DFT results

Formula & Symmetry & Functional & Result \\
\hline
YAl$_{3}$Cl$_{12}$ & P3$_{1}$12 & r2SCAN+rVV10 shifted to the HSE06 gap & refractive index at 589 nm (across c) 1.65; refractive index at 589 nm (along c) 1.64 \\
Rb2PbBr3Cl & Immm & r2SCAN shifted to the HSE06 gap + spin-orbit coupling & refractive index at 589 nm (along a) 2.09; refractive index at 589 nm (along b) 2.42; refractive index at 589 nm (along c) 1.95 \\
K$_{4}$Fe$_{3}$F$_{12}$ & C2/m & r2SCAN+U shifted to the HSE06 gap & refractive index at 589 nm (nearly perpendicular to the ab plane) 1.53; refractive index at 589 nm (along b) 1.55; refractive index at 589 nm (at 3° from a) 1.55 \\
Li3BN2 & P21/c & r2SCAN shifted to the HSE06 gap & refractive index at 589 nm (at 9° from c) 1.81; refractive index at 589 nm (along b) 1.97; refractive index at 589 nm (nearly perpendicular to the bc plane) 2.02 \\
Cu$_{3}$AuS$_{2}$ & R$\bar{3}$m & r2SCAN shifted to the HSE06 gap & refractive index at 589 nm (across c) 2.70; refractive index at 589 nm (along c) 2.83 \\
CsRhS$_{2}$ & R$\bar{3}$m & r2SCAN shifted to the HSE06 gap & refractive index at 589 nm (across c) 3.62; refractive index at 589 nm (along c) 2.78 \\
K$_{2}$CeCoO$_{4}$ & I$\bar{4}$ & r2SCAN+U shifted to the HSE06 gap & refractive index at 589 nm (across c) 1.99; refractive index at 589 nm (along c) 1.95 \\
Cu$_{2}$AlCrO$_{4}$ & P$\bar{3}$m1 & r2SCAN+U shifted to the HSE06 gap & refractive index at 589 nm (across c) 2.47; refractive index at 589 nm (along c) 2.19 \\